{"formula": "Ba2YCu5S6", "sg": "C2/m, no. 12", "case": "+0.75% biaxial strain in the (100) plane", "xc": "PBE", "a [Å]": 13.78, "unit-cell parameter b [Å]": 4.081, "c lattice constant [Å]": 10.33, "ρ_calc [g/cm^3]": 4.996, "nearest-neighbor distance averaged over all atoms [Å]": 2.454, "shortest center-to-vertex distance in the Y coordination polyhedron [Å]": 2.748}
{"formula": "La2MnFeO6", "sg": "R-3, no. 148", "xc": "PBEsol", "remark": "not the ground state", "a [Å]": 5.521, "c lattice constant [Å]": 13.21, "ρ_calc [g/cm^3]": 6.925, "nearest-neighbor distance averaged over all atoms [Å]": 2.028, "shortest center-to-vertex distance in the O coordination polyhedron [Å]": 1.928, "longest O–X distance (X = first-shell neighbor) [Å]": 2.019}
{"formula": "zincblende Si0.5Ge0.5", "xc": "LDA", "a [Å]": 5.498, "ρ_calc [g/cm^3]": 4.026, "nearest-neighbor distance averaged over all atoms [Å]": 2.381}
{"formula": "MnZnSb2O7", "sg": "C2, no. 5", "case": "-1.6% uniaxial strain along [010]", "xc": "PBE", "a [Å]": 6.406, "unit-cell parameter b [Å]": 9.512, "c lattice constant [Å]": 5.403, "ρ_calc [g/cm^3]": 4.824, "nearest-neighbor distance averaged over all atoms [Å]": 1.958, "shortest center-to-vertex distance in the Sb coordination polyhedron [Å]": 1.915}
{"formula": "Ba2HfO4", "sg": "I4/mmm, no. 139", "case": "at 4 GPa", "xc": "PBE", "a [Å]": 4.149, "c lattice constant [Å]": 13.45, "ρ_calc [g/cm^3]": 7.414, "nearest-neighbor distance averaged over all atoms [Å]": 2.243, "longest Ba–X distance (X = first-shell neighbor) [Å]": 2.936, "relative volume change [%]": -3.302}
{"formula": "WRe", "sg": "Cmmm", "case": "+1% biaxial strain in the (100) plane", "xc": "PBEsol", "a [Å]": 3.081, "unit-cell parameter b [Å]": 4.480, "c lattice constant [Å]": 4.439, "ρ_calc [g/cm^3]": 20.06, "nearest-neighbor distance averaged over all atoms [Å]": 2.702, "shortest center-to-vertex distance in the W coordination polyhedron [Å]": 2.702}
{"formula": "ordered In0.5Ga0.5P", "sg": "P3m1, no. 156", "case": "+0.8% biaxial strain in the (0001) plane", "xc": "PBE", "a [Å]": 4.074, "c lattice constant [Å]": 6.654, "ρ_calc [g/cm^3]": 4.280, "nearest-neighbor distance averaged over all atoms [Å]": 2.445, "shortest center-to-vertex distance in the P coordination polyhedron [Å]": 2.390, "longest P–X distance (X = first-shell neighbor) [Å]": 2.582}
{"formula": "Ge4N4OS", "sg": "Cm, no. 8", "case": "-2% biaxial strain in the (001) plane", "xc": "LDA", "a [Å]": 5.590, "unit-cell parameter b [Å]": 9.649, "c lattice constant [Å]": 5.096, "ρ_calc [g/cm^3]": 4.768, "nearest-neighbor distance averaged over all atoms [Å]": 1.832, "shortest center-to-vertex distance in the N coordination polyhedron [Å]": 1.815}
{"formula": "SnGe2Se2Te", "sg": "P3m1, no. 156", "xc": "PBE", "a [Å]": 4.147, "c lattice constant [Å]": 10.71, "ρ_calc [g/cm^3]": 5.722, "nearest-neighbor distance averaged over all atoms [Å]": 2.802, "shortest center-to-vertex distance in the Te coordination polyhedron [Å]": 2.842, "longest Te–X distance (X = first-shell neighbor) [Å]": 2.842}
{"formula": "MgCdSn2O6", "sg": "R3", "case": "-1% uniaxial strain along [1-100]", "xc": "PBEsol", "a [Å]": 5.363, "c lattice constant [Å]": 14.47, "ρ_calc [g/cm^3]": 6.455, "nearest-neighbor distance averaged over all atoms [Å]": 2.067, "shortest center-to-vertex distance in the Sn coordination polyhedron [Å]": 2.042, "longest Sn–X distance (X = first-shell neighbor) [Å]": 2.133}
{"formula": "Cs2GdAgCl6", "sg": "Fm-3m", "xc": "PBEsol", "a [Å]": 10.62, "ρ_calc [g/cm^3]": 4.130, "nearest-neighbor distance averaged over all atoms [Å]": 2.862, "observed": "a = 10.758 Å (elpasolite (cubic K2NaAlF6 type), powder X-ray diffraction)"}
{"formula": "rhombohedral perovskite LaGaO3", "case": "-1.2% biaxial strain in the (0001) plane", "xc": "PBE", "a [Å]": 5.533, "c lattice constant [Å]": 13.57, "ρ_calc [g/cm^3]": 7.106, "nearest-neighbor distance averaged over all atoms [Å]": 2.073, "shortest center-to-vertex distance in the O coordination polyhedron [Å]": 1.992, "longest O–X distance (X = first-shell neighbor) [Å]": 1.992, "observed": "unstrained LaGaO3 (perovskite, Pnma): density = 7.208 g/cm³ (from unit-cell volume); unstrained LaGaO3 (trigonal, R-3c): a = 5.543, c = 13.437 Å"}